{"compound": "rhombohedral Sn7S6Se", "space_group": "No. 148", "system": "(11-20) in-plane biaxial strain of +2.25%, no out-of-plane cell relaxation", "method": "PET-MAD-S 1.6 (machine-learned potential)", "energy relative to the unstrained cell [meV/atom]": 4.386, "mean in-plane stress, positive in tension [GPa]": 1.072}
{"compound": "cubic Mg-Ta-Cu compound MgTaCu4", "space_group": "No. 216", "system": "(001) in-plane biaxial strain of +1.5%, no out-of-plane cell relaxation", "method": "EAM (force field)", "energy relative to the unstrained cell [meV/atom]": 4.287, "mean in-plane stress, positive in tension [GPa]": 3.072}